First-principles data

rVV10 predicts that VCl<sub>2</sub> (space group #12) (shear strain of +3% between the [010] and [001] directions) has a highest zone-centre vibration of the computed cell of 303.4 cm⁻¹, a largest spin moment on one atom of 2.464 μB, an energy relative to the unstrained cell of 0.532 meV/atom and a shear stress of 0.270 GPa. MACE-MPA-0+D3(BJ) (machine-learned potential) predicts that K<sub>2</sub>GeAs<sub>2</sub> (space group #72) has a highest zone-centre vibration of the computed cell of 249.7 cm⁻¹. GGA-PBEsol gives RbVCl3 (space group P63/mmc) (remark: not the ground state; doubtful: the cells may be in different spin or electronic states, so their differences needn't come from the stated change) a highest zone-centre vibration of the computed cell of 320.1 cm⁻¹. MACE-MPA-0+D3(BJ) (machine-learned potential) predicts that Sr<sub>3</sub>GeO (space group #74) has a highest zone-centre vibration of the computed cell of 333.7 cm⁻¹. r²SCAN gives CdMgZnTe<sub>3</sub> (space group #8) a highest zone-centre vibration of the computed cell of 258.9 cm⁻¹ and an energy of mixing from CdZn2Te3 and CdMg2Te3 in the Imm2 structure of 6.828 meV/atom. PET-MAD-S 1.6+D3(BJ) (machine-learned potential) gives Cs<sub>2</sub>KRbSe<sub>2</sub> (space group #115) a highest zone-centre vibration of the computed cell of 108.7 cm⁻¹. LC-ωPBE predicts that LuScSe<sub>2</sub>O<sub>6</sub>F<sub>2</sub> (space group #6) has a highest zone-centre vibration of the computed cell of 949.6 cm⁻¹. GGA-PBEsol predicts that In<sub>5</sub>P<sub>3</sub>SO<sub>2</sub> (space group #25) (remark: doubtful: differences from other cells or methods may come from unequal k-meshes, smearings or other settings) has a highest zone-centre vibration of the computed cell of 502.3 cm⁻¹. HSE predicts that Al<sub>3</sub>GaN<sub>4</sub> (space group #38) has a highest zone-centre vibration of the computed cell of 817.3 cm⁻¹ and an energy of mixing from GaN and AlN in the P42/mnm structure of 5.427 meV/atom. HSE predicts that LaYGeMoO<sub>8</sub> (space group #82) has a highest zone-centre vibration of the computed cell of 923.7 cm⁻¹. GGA-PBEsol gives MgSc3Fe2 (space group P4/mmm) a highest zone-centre vibration of the computed cell of 299.6 cm⁻¹. BEEF-vdW predicts that Mg2In2IBr3Cl2 (space group Fmmm) has a highest zone-centre vibration of the computed cell of 296.7 cm⁻¹. HSE predicts that AgCuZnSiTe<sub>4</sub> (space group #82) has a highest zone-centre vibration of the computed cell of 340.3 cm⁻¹. r²SCAN predicts that InAsO<sub>4</sub> (space group #20) has a highest zone-centre vibration of the computed cell of 895.1 cm⁻¹. GGA-PBEsol predicts that BaPbO3 (space group R-3) has a highest zone-centre vibration of the computed cell of 520.3 cm⁻¹. PET-OMAD-S (machine-learned potential) predicts that Hf<sub>4</sub>Ti<sub>4</sub>BiAsSb<sub>2</sub> (space group #38) has a highest zone-centre vibration of the computed cell of 309.6 cm⁻¹.